Simulation summary

| Crystal | Symmetry | Case | Theory | Cohesive energy [eV per atom] |
|---|---|---|---|---|
| half-Heusler HfPdSn | F-43m | structure relaxed at the r²SCAN level | RPA | 5.21 |
| beryllonite (BeNaO4P) | - | - | r2SCAN+rVV10 | 5.56 |